- SrCu3O4 (space group Pm-3n), In at the Cu position, 1/12 substitution: HSE06 hybrid DFT substitution energy -1.75 eV
- CaCl2-type PtO2, (100) surface, film 13.4 angstroms in thickness: HSE06 hybrid DFT calculated smallest direct gap 0.151 eV
- Tl5In3Zr2Te8 (space group P1): DFT (PBEsol) formation energy -0.41 eV/atom
- V5Ge (space group Cmmm), (010) surface, film 12.2 angstroms in thickness: DFT (PBEsol) work function 4.98 eV
- RbLaSiC4N8 (space group I-4), neutral N-site vacancy (2-fold site), 30-site supercell, all Δμ = 0 relative to the elemental phases: r2SCAN meta-GGA formation energy 3.31 eV
- Mo15Si2Sb10 (space group C2/m), far pair: r2SCAN meta-GGA shortest distance between the two Si atoms 4.903 Å
- Sr2Sn3O8 (space group C2/m), (110) surface, film 16.7 angstroms in thickness: DFT (PBEsol) electron affinity 3.54 eV
- Ti5RhPd4 (space group P4/mmm): PET-OMat-S (machine-learned potential) shear modulus (Hill average) 48.78 GPa, Young's modulus (Hill average) 132.1 GPa, elastic constant C11 203.0 GPa, elastic constant C12 110.7 GPa, elastic constant C13 125.8 GPa, elastic constant C33 234.1 GPa
- SrMg2Y (space group P4/mmm): r2SCAN+SOC formation energy -0.07 eV/atom
- Pt2NiCu3 (space group C2/m), Pd at the Pt position, 1/12 substitution: DFT (PBEsol) substitution energy 0.19 eV
- Ni5Al2Ge (space group C2/m), As at the Ge position, 1/4 substitution: HSE06 hybrid DFT substitution energy 0.38 eV
- Ruddlesden-Popper Sr3Fe2O6, (101) surface, film 7.5 angstroms in thickness: PBEsol+DMFT (remark: not the ground state) largest lasting moment of a d shell in the paramagnet 4.692 μB, largest instantaneous moment of a d shell 4.721 μB